Computed values

At the PBEsol on HSE06 geometries level, the complex formed by Cd replacing Ga and Zn replacing Ga in GaN (charge 0, spin 1, about C1 symmetry, nucleus: Ga with 4 N at 1.93 to 1.95 Å, 4.8 Å from the atom with the most spin) (remark: the isotropic part lacks core polarization) shows a ⁶⁹Ga isotropic hyperfine coupling of -19.2 MHz and a dipolar hyperfine coupling T(⁶⁹Ga) (A∥ = A_iso + 2T) of 0.65 MHz.